* amorphous gallium-zinc oxide (1:5 Ga:Zn), O atom (bonded to 1 Ga and 2 Zn; 2.86 Å from the defect) at interstitial H (charge -1; as H on metal; nearest metals Zn at 1.7 Å, Zn at 1.7 Å, Ga at 2.9 Å, Zn at 3.2 Å and Zn at 3.2 Å): DFT (r2SCAN) (remark: not checked against measurements; a learned potential made the glass; usually not the lowest form at this charge; without the cell's charged background, about 0.2 eV higher per unit of positive charge; with the core hole its sign may differ) O 1s binding energy shift without final-state effects, relative to the O average in the defect-free film -0.77 eV, O 1s BE shift (initial state only, same atom, defective minus pristine) -0.24 eV
* amorphous indium-gallium oxide (1:2 In:Ga), O atom (bonded to 1 In and 3 Ga; 3.64 Å from the defect) at an O vacancy holding two H (charge 0; as two H on metals; the missing O was bonded to 1 In and 2 Ga; nearest metals Ga at 2.0 Å, Ga at 2.2 Å, In at 2.3 Å, Ga at 2.8 Å and Ga at 3.5 Å): DFT (r2SCAN) (remark: not checked against measurements; a learned potential made the glass; with the core hole its sign may differ) O 1s binding energy shift without final-state effects, relative to the O average in the defect-free film 0.18 eV, O 1s BE shift (initial state only, same atom, defective minus pristine) 0.06 eV
* amorphous gallium-zinc oxide (5:1 Ga:Zn), O atom (bonded to 3 Ga; 2.72 Å from the defect) at an O vacancy holding two H (charge 0; as two H on metals; the missing O was bonded to 3 Ga; nearest metals Ga at 1.7 Å, Ga at 1.9 Å, Ga at 2.1 Å, Zn at 2.9 Å and Ga at 3.0 Å): DFT (r2SCAN) (remark: not checked against measurements; a learned potential made the glass; with the core hole its sign may differ) O 1s binding energy shift without final-state effects, relative to the O average in the defect-free film 0.22 eV, O 1s BE shift (initial state only, same atom, defective minus pristine) 0.01 eV
* amorphous phase of In-Ga-Zn-O with 1:1:2 cation stoichiometry, O atom (neighbours Ga at 1.86 Å (which has 4 O), Zn at 1.94 Å (4 O), Zn at 2.01 Å (4 O), In at 2.32 Å (6 O)), defect-free, melt-quenched sample 7: DFT (r2SCAN) (remark: not checked against measurements; a learned potential made the glass) O 1s binding energy shift without final-state effects, relative to the O average in the defect-free film 0.30 eV
* amorphous indium-zinc oxide (1:3 In:Zn), O atom (neighbours Zn at 1.89 Å (which has 3 O), Zn at 2.07 Å (4 O), In at 2.17 Å (6 O), In at 2.26 Å (5 O); 2.56 Å from the defect) at an O vacancy (charge +2; the missing O was bonded to 1 In and 3 Zn; nearest metals Zn at 2.2 Å, Zn at 2.2 Å, In at 2.6 Å, Zn at 2.6 Å and Zn at 3.5 Å): DFT (r2SCAN) (remark: not checked against measurements; a learned potential made the glass; without the cell's charged background, about 0.2 eV higher per unit of positive charge; with the core hole its sign may differ) O 1s binding energy shift without final-state effects, relative to the O average in the defect-free film 0.59 eV, O 1s BE shift (initial state only, same atom, defective minus pristine) 0.55 eV
* amorphous phase of In-Ga-Zn-O with 3:1:1 cation stoichiometry, O atom (bonded to 4 In; 3.75 Å from the defect) at interstitial H (charge -1; as a hydroxyl; nearest metals Ga at 2.5 Å, In at 2.6 Å, In at 2.6 Å, Ga at 2.6 Å and In at 3.1 Å): DFT (r2SCAN) (remark: not checked against measurements; a learned potential made the glass; metals trap two of the electrons, and in HSE06 such forms are almost never as stable as charge +1; without the cell's charged background, about 0.2 eV higher per unit of positive charge; with the core hole its sign may differ) O 1s binding energy shift without final-state effects, relative to the O average in the defect-free film -0.08 eV, O 1s BE shift (initial state only, same atom, defective minus pristine) -0.05 eV
* amorphous In-Ga-Zn oxide (In:Ga:Zn = 5:1:6), O atom (bonded to 1 In and 3 Zn; 3.67 Å from the defect) (the higher in shift of 2 such) at interstitial H (charge +1; as a hydroxyl; nearest metals Zn at 2.2 Å, In at 2.5 Å, Zn at 2.5 Å, In at 2.5 Å and In at 2.6 Å): DFT (r2SCAN) (remark: not checked against measurements; a learned potential made the glass; without the cell's charged background, about 0.2 eV higher per unit of positive charge; with the core hole its sign may differ) O 1s binding energy shift without final-state effects, relative to the O average in the defect-free film 0.48 eV, O 1s BE shift (initial state only, same atom, defective minus pristine) 0.39 eV
* amorphous form of Ga$_2$O$_3$, O atom (bonded to 3 Ga; 3.22 Å from the defect) at an O vacancy with one H 2.5 Å away (charge -1; as H on metal; the missing O was bonded to 3 Ga; the metals nearest to the vacant site are Ga at 1.1 Å, Ga at 1.6 Å, Ga at 2.5 Å, Ga at 3.1 Å and Ga at 3.4 Å): DFT (r2SCAN) (remark: not checked against measurements; a learned potential made the glass; metals trap two of the electrons; without the cell's charged background, about 0.2 eV higher per unit of positive charge; with the core hole its sign may differ) O 1s binding energy shift without final-state effects, relative to the O average in the defect-free film 0.07 eV, O 1s BE shift (initial state only, same atom, defective minus pristine) -0.19 eV
* amorphous form of InGaZnO$_4$, O atom (bonded to 3 In and 1 Ga; 3.38 Å from the defect) at an O vacancy holding one H (charge -1; as H on metal; the missing O was bonded to 1 In, 2 Ga and 1 Zn; nearest metals Ga at 1.5 Å, Zn at 1.7 Å, In at 2.4 Å, Ga at 2.5 Å and Ga at 2.9 Å): DFT (r2SCAN) (remark: not checked against measurements; a learned potential made the glass; it may ionize in a larger cell; metals trap two of the electrons, and in HSE06 such forms are almost never as stable as charge +1; without the cell's charged background, about 0.2 eV higher per unit of positive charge; with the core hole its sign may differ) O 1s binding energy shift without final-state effects, relative to the O average in the defect-free film -0.11 eV, O 1s BE shift (initial state only, same atom, defective minus pristine) 0.06 eV
* amorphous Ga-Zn oxide (Ga:Zn = 1:1), O atom (bonded to 2 Ga and 1 Zn; 3.16 Å from the defect) at interstitial H (charge -1; as a hydroxyl; nearest metals Zn at 2.4 Å, Zn at 2.5 Å, Ga at 2.6 Å, Zn at 2.7 Å and Ga at 2.9 Å): DFT (r2SCAN) (remark: not checked against measurements; a learned potential made the glass; metals trap two of the electrons; without the cell's charged background, about 0.2 eV higher per unit of positive charge; with the core hole its sign may differ) O 1s binding energy shift without final-state effects, relative to the O average in the defect-free film 0.07 eV, O 1s BE shift (initial state only, same atom, defective minus pristine) -0.13 eV
* amorphous In-Zn oxide (In:Zn = 1:2), O atom (bonded to 2 In and 2 Zn; 3.61 Å from the defect) at an O vacancy (charge +2; the missing O was bonded to 4 Zn; nearest metals Zn at 2.0 Å, Zn at 2.4 Å, Zn at 2.8 Å, Zn at 2.8 Å and Zn at 3.1 Å): DFT (r2SCAN) (remark: not checked against measurements; a learned potential made the glass; includes a lasting rearrangement of the glass; without the cell's charged background, about 0.2 eV higher per unit of positive charge; with the core hole its sign may differ) O 1s binding energy shift without final-state effects, relative to the O average in the defect-free film -0.15 eV, O 1s BE shift (initial state only, same atom, defective minus pristine) 0.48 eV
* amorphous Ga-Zn oxide (Ga:Zn = 1:2), O atom (bonded to 1 Ga and 2 Zn; 2.92 Å from the defect) at an O vacancy holding one H (charge +1; as H on metal; the missing O was bonded to 1 Ga and 2 Zn; nearest metals Ga at 1.8 Å, Zn at 1.9 Å, Zn at 2.6 Å, Zn at 3.4 Å and Ga at 3.4 Å): DFT (r2SCAN) (remark: not checked against measurements; a learned potential made the glass; without the cell's charged background, about 0.2 eV higher per unit of positive charge; with the core hole its sign may differ) O 1s binding energy shift without final-state effects, relative to the O average in the defect-free film 0.13 eV, O 1s BE shift (initial state only, same atom, defective minus pristine) 0.27 eV